Simulation summary

When a neutral V<sub>Sn</sub> center (site 5 of 5) in O<sub>8</sub>Sn<sub>7</sub>Zn (space group Amm2, orthorhombic) (32-atom cell, from the pure elements) is calculated with rVV10, the formation energy is 3.3 eV.